Simulation summary

Calculations on CaAuIn2 (Cmcm) with DFT (r2SCAN) yield a field gradient Vzz (Au) of -6.36 ×10²¹ V/m² and a field gradient's asymmetry (Au) of 0.48.